Computed values

* LaPdSn (Pnma, orthorhombic): r2SCAN bulk modulus K 81 GPa